Computed values

Crystal	Space group	Theory	Remark	Energy of mixing from Hf2Cu2GeSiSb2 and Hf2Cu2GeSiBi2 in the P-4m2 structure [meV/atom]
BiCu2GeHf2SbSi	I212121	MS-PBEl	doubtful: it includes the strain energy of another functional's geometry	4.149